Calculated properties

According to GGA-PBE, CuIn4 (I4/mmm) (+3% uniaxial strain along [001], other dimensions held) has a density of states within about 0.2 eV of the Fermi level of 0.423 states/eV per atom and a uniaxial stress, positive in tension of 1.123 GPa. According to SevenNet-0 (machine-learned potential), orthorhombic CoNiSi4 (Imma) has a formation energy of -0.44 eV/atom.